First-principles data

formula	case	functional	average nearest-neighbor distance [Å]	geometric thickness (center to center of the outermost atoms) [Å]	nearest-neighbour separation between a substitutional atom and the host film [Å]
NiGe (nickel germanide)	slab cut parallel to the (001) plane, ~12 Å thick, outermost Ge replaced by Si	DFT (PBEsol)	2.300	9.630	2.214